Computed values

a-InGaZnO₄ cooled at a rate of 270 × 10¹² K/s, In atom (bonded to 5 O at 2.08 to 2.25 Å), quenched sample no. 5, free of defects | LAK on r2SCAN geometries (remark: such values missed their lab check, which had only other elements; a learned potential made the glass) | ¹¹⁵In NMR quadrupolar coupling parameter C_Q 243 MHz